DFT results

AlGa$_2$Hf$_2$(100) [Fdd2], 4.7 Å film by HSE03 (remark: doubtful: it includes the strain energy of another functional's geometry) → surface energy per unit area 1.72 J/m²
ordered Mg$_{0.5}$Cd$_{0.5}$S(010) [Cm], 4.1 Å film by DFT (LDA) (remark: doubtful: it includes the strain energy of another functional's geometry) → surface energy per unit area 0.60 J/m²
Mo$_6$W$_3$V$_2$Nb(010) [Cmmm], 4.7 Å film by DFT-PBEsol → surface energy per unit area 3.84 J/m²
ordered Zr$_{0.5}$Ti$_{0.5}$O$_2$(100) [P$\bar{4}$2$_1$m], 7.1 Å film by hybrid DFT (HSE06) (remark: doubtful: it includes the strain energy of another functional's geometry) → surface energy per unit area 1.01 J/m²
SnPd$_5$(10$\bar{1}$0) [R32], 5.5 Å film by SevenNet-l3i5 (machine-learned potential) → surface energy per unit area 1.31 J/m²
AlRbO$_2$(110) [I$\bar{4}$2d], 7.9 Å film by WC (remark: doubtful: it includes the strain energy of another functional's geometry) → surface energy per unit area 1.31 J/m²
SnZnPdIr(100) [I$\bar{4}$m2], 12.4 Å film by DFT (r2SCAN) → surface energy per unit area 1.22 J/m²
Ag$_2$Au$_2$Mg$_3$(0001) [R$\bar{3}$m], 20.1 Å film by DFT (LDA) (remark: doubtful: it includes the strain energy of another functional's geometry) → surface energy per unit area 1.43 J/m²
Zn$_3$Cd$_2$STe$_4$(11$\bar{2}$0) [R3m], 6.5 Å film by PET-OMAD-S (machine-learned potential) → surface energy per unit area 0.23 J/m²
RuW$_2$Se$_4$(100) [P$\bar{1}$], 13.1 Å film by r²SCAN+D3(BJ)-ATM+SOC (remark: doubtful: it includes the strain energy of another functional's geometry) → surface energy per unit area 0.47 J/m²
RhRuTaGe(100) [I$\bar{4}$m2], 6.0 Å film by PET-OMat-S (machine-learned potential) → surface energy per unit area 2.11 J/m²
Sn$_2$Sc$_6$Si(10$\bar{1}$0) [P$\bar{6}$2m], 19.9 Å film by DFT (LDA) (remark: doubtful: it includes the strain energy of another functional's geometry) → surface energy per unit area 1.47 J/m²